First-principles data

cubic ordered InAs0.25P0.75 [Pm-3m, no. 221]
functional: PET-OMat-S (machine-learned potential)
lowest optical phonon at the zone centre (negative if imaginary): 31.48 cm⁻¹

Fe4Sn3 [I4/mmm]
functional: PET-OMat-S (machine-learned potential)
lowest optical phonon at the zone centre (negative if imaginary): 42.59 cm⁻¹

cubic Ba2MnTeO6 [Fm-3m, no. 225], +1.5% biaxial strain in the (001) plane, other dimensions held
functional: MACE-MPA-0 (machine-learned potential)
remark: not the ground state
lowest optical phonon at the zone centre (negative if imaginary): 90.10 cm⁻¹

SrCa2PbTeSe3 [Pm]
functional: PET-OMAD-S (machine-learned potential)
lowest optical phonon at the zone centre (negative if imaginary): 36.57 cm⁻¹

hexagonal CuSnBi [P63mc, no. 186], at 2 GPa
functional: HSE
remark: doubtful: it relaxed to a cell whose proportions differ from the given one's by over 8%
lowest optical phonon at the zone centre (negative if imaginary): 38.84 cm⁻¹

rhombohedral Ti3Si4C7 [R3m, no. 160], +2% biaxial strain in the (10-10) plane
functional: GGA-PBEsol
lowest optical phonon at the zone centre (negative if imaginary): 41.40 cm⁻¹

cubic LiHfPtGa [F-43m, no. 216]
functional: MACE-MPA-0 (machine-learned potential)
lowest optical phonon at the zone centre (negative if imaginary): 147.1 cm⁻¹

TiNbAu [P4/nmm], at 8 GPa
functional: HSE
lowest optical phonon at the zone centre (negative if imaginary): 92.54 cm⁻¹

monoclinic Pb7Sn3 [C2/m, no. 12], on the lattice of In7Sn3
functional: r²SCAN
lowest optical phonon at the zone centre (negative if imaginary): 16.01 cm⁻¹

hexagonal Ag2Te [P63/mmc, no. 194]
functional: SG4
lowest optical phonon at the zone centre (negative if imaginary): 15.75 cm⁻¹

trigonal Ba2SrZn2 [P-3m1, no. 164]
functional: HSE
lowest optical phonon at the zone centre (negative if imaginary): 59.66 cm⁻¹

trigonal TaSi4C5 [P3m1, no. 156]
functional: PET-OMat-S (machine-learned potential)
lowest optical phonon at the zone centre (negative if imaginary): 80.56 cm⁻¹